Task: estimate the r2SCAN result for 3R delafossite YCuO2 ((0001) biaxial strain, ε∥ = +3%, ε⊥ = 0) (remark: doubtful).
Answer: mean electron mass 0.77 m_e

Task: estimate the PBEsol result for NaAgMnTe2 in Cm, #8 (under 0.5 GPa) (remark: doubtful).
Answer: mean electron mass 2.26 m_e

Q: What does HISS give for C4H10N2O4 in Pccn (+2% biaxial strain in the (010) plane)?
A: The mean electron mass is 2.61 m_e.

Q: What does r2SCAN give for SrLiSb in P6_3/mmc, #194?
A: The mean electron mass is 0.38 m_e.

Task: estimate the WC result for Li2PbGeS3Se in Cc, #9.
Answer: mean electron mass 0.37 m_e

Q: What does vdW-DF-cx give for NaCu2InTiSe4 in P-42m, #111?
A: The mean electron mass is 0.70 m_e.

Q: What does vdW-DF-C09 give for Ag5Se2Cl in C2/m, #12 (biaxially strained by +1.6% in the (001) plane)?
A: The mean electron mass is 0.21 m_e.

Q: What does HSE06 give for Mg2PbCl6 in P-31m, #162?
A: The mean electron mass is 0.85 m_e.

Q: What does r²SCAN+D3(BJ) give for C26H12S8 in P-1 (at 2 GPa) (remark: doubtful)?
A: The mean electron mass is 1.80 m_e.

Task: estimate the r²SCAN+D3(BJ) result for eriochalcite (H4CuO2Cl2) (under 5 GPa) (remark: doubtful).
Answer: mean electron mass 1.95 m_e

Q: What does r2SCAN give for cubic KCdF3 in Pm-3m (on the lattice of RbCdF3)?
A: The mean electron mass is 0.47 m_e.

Q: What does r2SCAN give for ZnInGaSnN4 in Aem2, #39 (Cm-ordered, unlike-pair fraction 100%)?
A: The mean electron mass is 0.07 m_e.

Task: estimate the TASK result for Ge6HfSe8 in R-3, #148.
Answer: mean electron mass 0.46 m_e

Q: What does HSE06+D3 give for AuGaSe2 in Ibam, #72?
A: The mean electron mass is 0.18 m_e.

Q: What does r²SCAN+D3(BJ) give for C8H6N2O2Se4 in P-1 (remark: doubtful)?
A: The mean electron mass is 0.68 m_e.

Task: estimate the r²SCAN+D3(BJ) result for C2H10N2OS3W in P2_1/c, #14.
Answer: mean electron mass 3.02 m_e

Q: What does r2SCAN give for K2HgSiTe4 in I-42m, #121?
A: The mean electron mass is 0.34 m_e.

Task: estimate the r2SCAN result for Ag2BiSbO4 in C2.
Answer: mean electron mass 0.72 m_e

Q: What does LDA give for ordered K0.5Na0.5TaO3 in Amm2, #38 (remark: doubtful)?
A: The mean electron mass is 0.39 m_e.

Q: What does MGGAC give for beta-KrF2 in P42/mnm (at 2 GPa) (remark: doubtful)?
A: The mean electron mass is 1.20 m_e.

Q: What does PBEsol give for CsMgBiBr6 in P-31c, #163?
A: The mean electron mass is 0.95 m_e.

Task: estimate the r²SCAN+D3(BJ) result for C10H12As2O4 in P-1.
Answer: mean electron mass 1.72 m_e

Q: What does r2SCAN give for Zn3Cd5Se4Te4 in Cm?
A: The mean electron mass is 0.10 m_e.

Q: What does PBEsol give for SnSi5C6 in R3, #146 (-2% strain applied along the [0001] axis) (remark: doubtful)?
A: The mean electron mass is 0.38 m_e.